{"compound": "LiAgF2", "space_group": "R-3m", "method": "HSE06", "volume per atom [Å^3/atom]": 12}
{"compound": "LiNbPtZn", "space_group": "F-43m", "method": "rSCAN", "volume per atom [Å^3/atom]": 15}
{"compound": "CaPdLiZn", "space_group": "R3m", "method": "r2SCAN+SOC", "volume per atom [Å^3/atom]": 20}
{"compound": "Mg2BeSe3", "space_group": "Cc", "method": "HSEsol+SOC", "volume per atom [Å^3/atom]": 22}